| Formula | Method | Remark | Result |
|---|---|---|---|
| film of MoO<sub>2</sub>(101) [P4<sub>2</sub>/mnm] on Nb<sub>2</sub>O<sub>5</sub>(100) [C2/c] | r2SCAN+rVV10 with HSE06 band edges | this method failed a lab check: a barrier's change between two metals on one substrate | electron barrier 0.687 eV; hole barrier 3.42 eV |
| a-Al<sub>0.9</sub>Sn<sub>0.1</sub>O<sub>1.13</sub>N<sub>0.28</sub>/GaN heterojunction | r2SCAN with hybrid band edges | a learned potential made the glass; this method failed a lab check: barrier for electrons | electron barrier 1.04 eV |
| film of PdCoO<sub>2</sub>(0001) [R-3m] on Bi<sub>2</sub>MoO<sub>6</sub>(120) [Pca2<sub>1</sub>] | r2SCAN+rVV10 with HSE06 band edges | this method failed a lab check: a barrier's change between two metals on one substrate | electron barrier 0.489 eV; hole barrier 2.56 eV |
| P-3m1 PdTe2(0001) on Fm-3m SrTe(100) | r2SCAN+rVV10 with HSE06 band edges | this method failed a lab check: a barrier's change between two metals on one substrate | electron barrier 1.71 eV; hole barrier 0.484 eV |
| Bi(0001) on top of wurtzite-type BeO(10−10) | r2SCAN+rVV10 with HSE06 band edges | - | electron barrier 5.28 eV |
| film of Mo(100) [Im-3m] on B(01-12) [R-3m] | r2SCAN+rVV10 with HSE06 band edges | this method failed a lab check: a barrier's change between two metals on one substrate | electron barrier 1.26 eV; hole barrier 0.792 eV |
| film of Cu(100) [Fm-3m] on Ca<sub>2</sub>Si(011) [Pnma], fit 3 | r2SCAN+rVV10 with HSE06 band edges | this method failed a lab check: a barrier's change between two metals on one substrate | electron barrier 0.289 eV; hole barrier 0.387 eV |
| monolayer Sb2Te3 on RuAl(110) | r2SCAN+rVV10 with HSE06 band edges | the sheet didn't stay whole; this method failed a lab check: a barrier's change between two contacts, against spectra | electron barrier -0.132 eV; hole barrier 0.866 eV |
| Ta/AlGaAs<sub>2</sub>(001) metal-semiconductor junction | r2SCAN with HSE06 band edges | this method failed a lab check: a barrier's change between two contacts on one III–V crystal; this method failed a lab check: a barrier's change between two nitrides or other such compounds on Si or Ge | electron barrier 0.881 eV; hole barrier 0.858 eV |
| film of Ag(111) [Fm-3m] on CoSb<sub>3</sub>(110) [Im-3] | r2SCAN+rVV10 with HSE06 band edges | this method failed a lab check: a barrier's change between two metals on one substrate | electron barrier 0.706 eV; hole barrier 0.0885 eV |
| Fm-3m HfN(100) on F-43m GaP(110) | r2SCAN+rVV10 with HSE06 band edges | this method failed a lab check: a barrier's change between two metals on one substrate | electron barrier 1.52 eV; hole barrier 0.694 eV |
| Mo(100)/monolayer SnS junction | r2SCAN+rVV10 with HSE06 band edges | the sheet didn't stay whole; this method failed a lab check: a barrier's change between two contacts, against spectra | electron barrier 0.962 eV; hole barrier 1.18 eV |
| film of Be(0001) [P6<sub>3</sub>/mmc] on AgGaTe<sub>2</sub>(110) [I-42d] | r2SCAN+rVV10 with HSE06 band edges | this method failed a lab check: a barrier's change between two metals on one substrate | electron barrier 0.224 eV; hole barrier 0.835 eV |
| film of CoSi<sub>2</sub>(110) [Fm-3m] on SrBi<sub>2</sub>Ta<sub>2</sub>O<sub>9</sub>(100) [Cmc2<sub>1</sub>] | r2SCAN+rVV10 with HSE06 band edges | this method failed a lab check: a barrier's change between two metals on one substrate | electron barrier 0.770 eV; hole barrier 2.97 eV |
| Fm-3m TiN(100) on Pa-3 RuTe2(100) | r2SCAN+rVV10 with HSE06 band edges | this method failed a lab check: a barrier's change between two metals on one substrate | electron barrier -0.347 eV; hole barrier 1.05 eV |
| film of Cr<sub>2</sub>AlC(0001) [P6<sub>3</sub>/mmc] on SrCaSi(001) [Pnma] | r2SCAN+rVV10 with HSE06 band edges | this method failed a lab check: a barrier's change between two metals on one substrate | electron barrier 0.551 eV; hole barrier 0.291 eV |
| In/AlP(001) metal-semiconductor junction | r2SCAN with HSE06 band edges | this method failed a lab check: a barrier's change between two contacts on one III–V crystal; this method failed a lab check: a barrier's change between two nitrides or other such compounds on Si or Ge | electron barrier 0.990 eV; hole barrier 1.27 eV |
| Fm-3m Ag(110) on P21/c Ca3WO6(010), fit 3 | r2SCAN+rVV10 with HSE06 band edges | this method failed a lab check: a barrier's change between two metals on one substrate | electron barrier 0.769 eV; hole barrier 3.85 eV |
| film of NiSb<sub>2</sub>(010) [Pnnm] on BaWO<sub>4</sub>(001) [I4<sub>1</sub>/a], fit 4 | r2SCAN+rVV10 with HSE06 band edges | this method failed a lab check: a barrier's change between two metals on one substrate | electron barrier 2.44 eV; hole barrier 3.78 eV |
| Im-3m W(110) on R-3m AgScO2(01-12), fit 2 | r2SCAN+rVV10 with HSE06 band edges | this method failed a lab check: a barrier's change between two metals on one substrate | electron barrier 1.05 eV; hole barrier 2.48 eV |
| P42/mnm IrO2(100) on F-43m AlAs(110) | r2SCAN+rVV10 with HSE06 band edges | this method failed a lab check: a barrier's change between two metals on one substrate | electron barrier 1.38 eV; hole barrier 0.597 eV |
| film of CoSn(0001) [P6/mmm] on InGaSb<sub>2</sub>(100) [P-4m2] [zincblende (110)] | r2SCAN+rVV10 with HSE06 band edges | this method failed a lab check: a barrier's change between two metals on one substrate | electron barrier 0.0372 eV; hole barrier 0.0752 eV |
| Fm-3m YH2(111) on Pnma GeS(100) | r2SCAN+rVV10 with HSE06 band edges | this method failed a lab check: a barrier's change between two metals on one substrate | electron barrier 0.133 eV; hole barrier 1.56 eV |
| film of W(111) [Pm-3n] on BaMg<sub>2</sub>Sb<sub>2</sub>(0001) [P-3m1] | r2SCAN+rVV10 with HSE06 band edges | this method failed a lab check: a barrier's change between two metals on one substrate | electron barrier 0.0586 eV; hole barrier 1.11 eV |
| film of Ta<sub>2</sub>AlC(0001) [P6<sub>3</sub>/mmc] on Ba<sub>2</sub>CaWO<sub>6</sub>(101) [I4/m] | r2SCAN+rVV10 with HSE06 band edges | this method failed a lab check: a barrier's change between two metals on one substrate | electron barrier 1.11 eV; hole barrier 3.14 eV |
| film of Ir<sub>3</sub>Si(110) [I4/mcm] on ZrGeTe<sub>4</sub>(010) [Cmc2<sub>1</sub>] | r2SCAN+rVV10 with HSE06 band edges | this method failed a lab check: a barrier's change between two metals on one substrate | electron barrier 0.547 eV; hole barrier 0.0913 eV |
| film of IrGe(011) [Pnma] on AlN(11-20) [P6<sub>3</sub>mc] | r2SCAN+rVV10 with HSE06 band edges | this method failed a lab check: a barrier's change between two metals on one substrate | electron barrier 2.89 eV; hole barrier 2.76 eV |
| film of NbN(100) [Fm-3m] on RbSmSe<sub>2</sub>(10-14) [R-3m] | r2SCAN+rVV10 with HSE06 band edges | this method failed a lab check: a barrier's change between two metals on one substrate; 4f levels left out | electron barrier 0.519 eV; hole barrier 1.99 eV |
| film of LaSe(100) [Fm-3m] on MgO(100) [Fm-3m] | r2SCAN+rVV10 with HSE06 band edges | this method failed a lab check: a barrier's change between two metals on one substrate | electron barrier 1.97 eV; hole barrier 4.72 eV |
| film of SrRuO<sub>3</sub>(010) [Pnma] on Ga<sub>2</sub>AsP(001) [P-4m2] [zincblende (100)] | r2SCAN+rVV10 with HSE06 band edges | this method failed a lab check: a barrier's change between two metals on one substrate | electron barrier 0.839 eV; hole barrier 0.921 eV |
| film of La(0001) [P6<sub>3</sub>/mmc] on ScF<sub>3</sub>(110) [Pm-3m] | r2SCAN+rVV10 with HSE06 band edges | this method failed a lab check: a barrier's change between two metals on one substrate | electron barrier 1.20 eV; hole barrier 7.59 eV |
| film of HfSi<sub>2</sub>(021) [Cmcm] on BaMgF<sub>4</sub>(010) [Cmc2<sub>1</sub>] | r2SCAN+rVV10 with HSE06 band edges | this method failed a lab check: a barrier's change between two metals on one substrate | electron barrier 3.57 eV; hole barrier 5.89 eV |